DFT results

compound, symmetry, method, bulk modulus [GPa]
tetragonal LuZnGa2, P4/mmm, HSE06, 76
monoclinic ordered LaSn0.75Ge0.25, Cm, SevenNet-l3i5 (machine-learned potential), 51
CsCl-type AlPt, -, PBEsol, 203
monoclinic ordered CuAlS1.5Te0.5, C2, LDA, 86